DFT results

Task: estimate the r²SCAN+rVV10 result for SnCs2ICl5 (space group No. 107).
Answer: net spin moment 0.00 μB/atom

Task: estimate the DFT-r2SCAN result for MoNbB4 (space group No. 191).
Answer: heat of formation -0.51 eV per atom